Simulation summary

According to r2SCAN+U, CdI2-type PtO2 has a magnetic moment of 0.0 Bohr magnetons per atom.